Computed values

Task: estimate the DFT (r2SCAN) result for the (001) face of Sr4Nb4O13(O2) (P2_1).
Answer: γ_surf 0.49 J/m2

Task: estimate the r2SCAN+U result for La4Ni3O8 (I4/mmm).
Answer: magnetic moment per atom 0.00 μ_B/atom

Task: estimate the DFT (r2SCAN) result for In4TeSe5 (P1).
Answer: magnetic moment per atom 0.00 μ_B/atom

Q: What does DFT (r2SCAN) give for Ca36N11HTe18 (C2)?
A: The B0 is 48 GPa.

Q: What does r2SCAN+rVV10 give for Na3Li(C2O4)2 (P1)?
A: The atomic volume is 10.8 A^3/atom.

Q: What does DFT (r2SCAN) give for CsVO2(SO4) (Pbcm)?
A: The formation enthalpy is -2.10 eV per atom.

Q: What does the study of doping limits (r2SCAN, against HSE06's band edges) give for Pr2SeS2 (Pnma)?
A: The lowest Fermi level attainable by p-type doping, referenced to the VBM is -0.10 eV and the n-type doping limit below the conduction band minimum is -1.51 eV.

Task: estimate the DFT (PBEsol) result for W3Ir2ZnC (Fd-3m).
Answer: mass density 18.09 g/cm3, E_compound − E_competing phases 235 meV atom⁻¹ and DOS at the Fermi level 0.78 per eV per atom

Q: What does hybrid DFT (HSE06) give for CdGaSbS (R3m)?
A: The computed band gap Eg is 0.91 eV.

Q: What does DFT (r2SCAN) give for the (101) face of CoGa2N3 (P-4m2)?
A: The γ_surf is 1.99 J/m2.

Q: What does DFT (r2SCAN) give for Ta2Sb (P4/nmm)?
A: The mass density is 12.40 g/cm3, the energy of cohesion is 6.27 eV per atom and the DOS at the Fermi level is 0.37 per eV per atom.

Q: What does r2SCAN+rVV10 give for KNaGa2Ti4O12 (P21/m)?
A: The mass density is 3.91 g/cm3, the E_compound − E_competing phases is 46 meV atom⁻¹ and the energy of cohesion is 5.96 eV per atom.

Q: What does DFT (r2SCAN) give for HfTiO4 (I-4m2)?
A: The mass density is 6.33 g/cm3 and the energy of cohesion is 7.26 eV per atom.
When HfTiO4 (Pbcn) is measured, the density is 7.21 g/cm³.

Q: What does the study of a defect (r2SCAN, against HSE06's band edges) give for the point defect H_i in Ca2SnSe3 (C2/m)?
A: The defect formation energy at mid-gap under the most favorable growth conditions is 1.69 eV.

Task: estimate the DFT (r2SCAN) result for Li3Ga3As4O12 (I-43d).
Answer: magnetic moment per atom 0.00 μ_B/atom

Task: estimate the DFT (r2SCAN) result for Ti2TaOs2Ag2 (I4/mmm).
Answer: shear elastic modulus 65 GPa and E-modulus 170 GPa

Q: What does DFT (r2SCAN) give for the (20-21) face of CaCu5-type YCu5 (P6/mmm)?
A: The work function φ is 3.81 eV.

Task: estimate the r2SCAN+rVV10 result for Na3MgP2O6N (P21) (no spin).
Answer: formation enthalpy -2.35 eV per atom

Q: What does r2SCAN+rVV10 give for BaAgTeF (R-3m)?
A: The mass density is 6.12 g/cm3, the E_compound − E_competing phases is 124 meV atom⁻¹ and the energy of cohesion is 4.28 eV per atom.

Q: What does DFT (r2SCAN) give for Er3Pt4 (R-3)?
A: The B0 is 131 GPa.

Q: What does DFT (r2SCAN) give for Hf2GaC (Cmcm)?
A: The magnetic moment per atom is 0.00 μ_B/atom.

Task: estimate the r2SCAN+rVV10 result for the (110) face of Cd30SnSe24S8 (P-43m) (remark: may be polar).
Answer: γ_surf 0.53 J/m2

Task: estimate the DFT (r2SCAN) result for Na2BaCuGaSi3 (Pmn2_1).
Answer: mass density 3.54 g/cm3, E_compound − E_competing phases 11 meV atom⁻¹ and energy of cohesion 3.37 eV per atom

Task: estimate the r2SCAN for the defects, against the other code's G0W0 band edges result for c-indium oxide.
Answer: Fermi-level limit for hole doping measured upward from the one-shot GW valence band top 1.31 eV and n-type dopability limit EC − EF (EC from one-shot GW) -2.29 eV

Q: What does hybrid DFT (HSE06) give for Hf4SbO6(AsO4)3 (Cm)?
A: The computed smallest direct band-gap energy Eg,dir is 5.25 eV and the computed band-gap energy (incl. SOC) is 5.19 eV.

Task: estimate the DFT (r2SCAN) result for La4Si3O12 (I-43d).
Answer: atomic volume 14.5 A^3/atom

Q: What does hybrid DFT (HSE06) give for Ac2Mo3O12 (C2/c)?
A: The computed smallest direct band-gap energy Eg,dir is 5.23 eV.

Task: estimate the r2SCAN+rVV10 result for MgAl2Te4 (Pc).
Answer: formation enthalpy -0.68 eV per atom

Task: estimate the r2SCANh result for Cu16Sb2Si7Se23 (P1).
Answer: computed smallest direct band-gap energy Eg,dir 1.17 eV, computed band-gap energy (incl. SOC) 1.04 eV, mass density 5.35 g/cm3 and E_compound − E_competing phases 34 meV atom⁻¹

Task: estimate the DFT (r2SCAN) result for CdNiTi2O7 (Cmcm).
Answer: computed smallest direct band-gap energy Eg,dir 1.18 eV and computed band-gap energy (incl. SOC) 1.00 eV

Task: estimate the r2SCAN+U result for Ni17V12O48 (C2/m).
Answer: formation enthalpy -1.86 eV per atom

Q: What does the study of doping limits (r2SCAN+rVV10, against HSE06's band edges) give for Se2S (C2)?
A: The lowest Fermi level attainable by p-type doping, referenced to the VBM is -0.48 eV.